DFT results

r2SCAN gives GaTi4Se8 (F-43m) a band center ε_4p − EF of occupied Se states of -3.34 eV.

r2SCAN gives AlAuCu2Se4 (I-42m, #121) a band center ε_4p − EF of occupied Se states of -3.39 eV.

r2SCAN+rVV10 gives U2MnK2Te6 (C2/m, #12) a band center ε_5f − EF of occupied U states of -0.83 eV, a Te 5s PDOS per atom integrated over occupied states of 1.7, a band center ε_5s − EF of occupied Te states of -10.68 eV, a Te 5p PDOS per atom integrated over occupied states of 4.6 and a band center ε_5p − EF of occupied Te states of -2.26 eV.

r2SCAN predicts that TiHfCAs (P-3m1, #164) has a band center ε_4s − EF of occupied As states of -11.20 eV, an As 4p PDOS per atom integrated over occupied states of 3.7 and a band center ε_4p − EF of occupied As states of -3.22 eV.